{"compound": "RbGaP4O12", "space_group": "No. 12", "method": "r2SCAN + spin-orbit coupling", "valence spin splitting [meV]": 0.00, "valence spin splitting coefficient α [eV Å]": 0.00, "conduction spin splitting [meV]": 0.00, "conduction spin splitting coefficient α [eV Å]": 0.00}